Calculated properties

At the PBE+D3 level, Pb(Li) in Na2LiAlH6 (Fm-3m, #225) (1 out of 4) (remark: doubtful) shows a net spin moment of the cell of 0.405 μB and a largest spin moment on one atom of 0.169 μB.

At the PBE level, Si(P) (next to 4 Al) in In3Al3P2Sb4 (P3m1, #156) (x_Si = 16.7%) (remark: doubtful) shows a net spin moment of the cell of 0.498 μB and a largest spin moment on one atom of 0.021 μB.

At the HSE06 level, neutral V(As) (next to 1 Al and 3 Ga) in Ga2AlAs3 (Cm, #8) (cell size N_atoms = 30) (remark: doubtful) shows a net spin moment of the cell of 1 μB.

At the PBE level, P(O) (3-fold site) in monoclinic zirconium(IV) oxide (1 out of 16) shows a net spin moment of the cell of 0.999 μB and a largest spin moment on one atom of 0.309 μB.

At the PBEsol level, a neutral Ba vacancy in BaO2 (Immm) (under -1.6% of biaxial strain in the (100) plane, 24-atom cell) shows a net spin moment of the cell of 2 μB and a largest spin moment on one atom of 0.162 μB.

According to PBEsol, Cl(O) (next to 1 Ti) in TiV2MoO10 (P4, #75) (1 out of 20) (remark: doubtful) has a net spin moment of the cell of 0.081 μB and a largest spin moment on one atom of 0.016 μB.

According to PBE, P(O) in MgO (magnesium monoxide) (I4/mmm, #139) (+0.8% biaxial strain in the (001) plane, 1/27 doping) has a net spin moment of the cell of 1 μB and a largest spin moment on one atom of 0.314 μB.

According to PBEsol, neutral Ga(P) in AlGa3AsP3 (R3m, #160) (cell size N_atoms = 32) (remark: doubtful: the moment doesn't fit the electron count, so bands are partly filled on this k-mesh) has a net spin moment of the cell of 0.869 μB and a largest spin moment on one atom of 0.145 μB.

According to PW91, Bi(Ti) (site 2 of 2) in HfTi3O8 (Immm, #71) (1 out of 9) (remark: doubtful) has a net spin moment of the cell of 0.333 μB and a largest spin moment on one atom of 0.066 μB.

According to PBEsol, Se(Cl) in ScCl3 (scandium trichloride) (R-3, #148) (+1.5% biaxial strain in the (0001) plane, 1/24 doping) has a net spin moment of the cell of 1 μB and a largest spin moment on one atom of 0.794 μB.

According to PBEsol, neutral V(N) in In3NPAs (Imm2, #44) (cell size N_atoms = 30) (remark: doubtful) has a net spin moment of the cell of 0.021 μB and a largest spin moment on one atom of 0.001 μB.

At the r²SCAN level, P substituting for O (next to 1 Si) in Mg4SnSiO8 (F-43m) (6.25% P) shows a net spin moment of the cell of 1 μB and a largest spin moment on one atom of 0.373 μB.